| Crystal | Symmetry | System | Functional | Remark | Result |
|---|---|---|---|---|---|
| CH₂NH₂* → CHNH₂* + H* on the N-terminated ε-TaN(101̄1) surface | - | - | rev-vdW-DF2 | this method missed its lab check | activation barrier relative to the adsorbed reactant 0.79 eV |
| CF₂/α-quartz SiO₂(0001) (bare, Si–O–Si-terminated) | - | associative (non-dissociative) adsorption at 0.70 nm⁻² | HSE06-D3//r2SCAN+rVV10 | not checked against measurements | E_ads (negative for stable adsorption) -0.16 eV |
| InGaZnO₄ in the amorphous phase | - | Zn atom (bonded to 4 O; 3.21 Å from the defect) at an O vacancy holding one H (charge -1; as H on metal; the missing O was bonded to 1 Ga and 2 Zn; nearest metals Ga at 1.7 Å, Zn at 1.9 Å, Zn at 2.1 Å, Ga at 3.2 Å and Ga at 3.6 Å) | HSE06 on r2SCAN geometries | such values missed their lab check; a learned potential made the glass; it may ionize in a larger cell; metals trap two of the electrons, and in HSE06 such forms are almost never as stable as charge +1 | QCC C_Q for Zn-67 -19.2 MHz |
| SiMe3(OMe) adsorbed on hydroxylated monoclinic HfO2(-111), with 2.3 terminal OH and 2.3 bridging OH per nm² | - | coverage 0.76 per nm², intact | r2SCAN+rVV10 | at best metastable, as a reacted form is lower in r2SCAN+rVV10 | shortest O_ads–Hf_surf bond distance 2.32 Å; largest Si-O bond length change upon adsorption 0.070 Å; largest C-O bond length change upon adsorption 0.038 Å |
| reaction Ru(EtCp)(dmpd)* + O* → Ru(CH3C(CH)CHC(CH2)CH3)(EtCp)* + OH* on Ru(0001) precovered with 7.5 O per nm² | - | 1.59 nm² cell, dmpd: 2,4-dimethylpentadienyl | rev-vdW-DF2 | this method missed its lab check on clean surfaces' barriers; the clean surface's cell may differ in width | change in transition-state energy from the clean surface, with both energies relative to the gas 0.43 eV |
| the gas-phase dissociation WF5(NCO)⁻ → WF5 + NCO⁻ | - | - | ωB97M-V//ωB97X-D3(BJ) | not checked against measurements | energy change on dissociation at 0 K 3.51 eV |
| SnNi₂Mg | #225 | - | DFT (PBEsol) | not checked against measurements | ρ₀λ product (constant mean free path approximation) 8.13 ×10⁻¹⁶ Ω m² |
| a-Al₂O₃/a-InGaZn₄O₇ interface with a nearby oxygen vacancy | - | distance from interface 1 into the amorphous InGaZn₄O₇: 6.4 Å | TASK | one site in one model; a metastable level in HSE06; the same calculation in HSE06 missed its lab check | Fermi level above the amorphous InGaZn₄O₇ VBM at which charge states +1 and 0 have equal formation energy 1.10 eV |